Computed values

When hexagonal Sc5Al4 (P6_3/mcm) is calculated with DFT-PBEsol, the average volume per atom is 19.9 Å³/atom.